Calculated properties

* Ti2Ga intermetallic in P63/mmc, -4.5% biaxial strain in the (0001) plane: GGA-PBEsol e-ph resistivity at 300 K (I ∥ ab) 53.27 μΩ·cm, c-axis electron-phonon resistivity at 300 K 36.90 μΩ·cm, λ_e-ph 0.456, electron MFP at 300 K 2.816 nm
* C15 HfZn2 in Fd-3m, +1.6% biaxial strain in the (001) plane: r²SCAN e-ph resistivity at 300 K (I ∥ ab) 57.10 μΩ·cm, c-axis electron-phonon resistivity at 300 K 65.56 μΩ·cm, λ_e-ph 0.757, electron MFP at 300 K 2.031 nm
* RuIr intermetallic in P4/mmm: r²SCAN e-ph resistivity at 300 K (I ∥ ab) 6.515 μΩ·cm, c-axis electron-phonon resistivity at 300 K 6.493 μΩ·cm, λ_e-ph 0.540, electron MFP at 300 K 6.686 nm
* fcc Al, +1.5% biaxial strain in the (001) plane: r²SCAN (remark: doubtful: the k-mesh, or the interpolation on it, may be too coarse) e-ph resistivity at 300 K (I ∥ ab) 2.300 μΩ·cm, c-axis electron-phonon resistivity at 300 K 2.323 μΩ·cm, λ_e-ph 0.405, electron MFP at 300 K 24.90 nm; vs observed: unstrained Al (Fm-3m): resistivity 2.655 μΩ cm (293 K, 99.99+% pure), electron–phonon coupling constant 0.4; unstrained Al (fcc, Fm-3m): resistivity 2.82 μΩ cm (293 K)
* rock-salt TiN in Fm-3m, +2% uniaxial strain along [111]: GGA-PBEsol e-ph resistivity at 300 K (I ∥ ab) 14.71 μΩ·cm, c-axis electron-phonon resistivity at 300 K 15.59 μΩ·cm, λ_e-ph 0.689, electron MFP at 300 K 4.145 nm; vs observed: unstrained TiN (rock-salt, Fm-3m): resistivity 25 μΩ cm
* palladium selenide PdSe in P63/mmc: GGA-PBEsol e-ph resistivity at 300 K (I ∥ ab) 46.38 μΩ·cm, c-axis electron-phonon resistivity at 300 K 27.11 μΩ·cm, λ_e-ph 0.848, electron MFP at 300 K 4.208 nm
* CsCl-type RhAl, -1.5% uniaxial strain along [111], other dimensions held: GGA-PBEsol e-ph resistivity at 300 K (I ∥ ab) 4.158 μΩ·cm, c-axis electron-phonon resistivity at 300 K 4.083 μΩ·cm, λ_e-ph 0.113, electron MFP at 300 K 58.59 nm
* CuAl4 in I4/mmm: GGA-PBEsol e-ph resistivity at 300 K (I ∥ ab) 4.238 μΩ·cm, c-axis electron-phonon resistivity at 300 K 5.824 μΩ·cm, λ_e-ph 0.381, electron MFP at 300 K 15.73 nm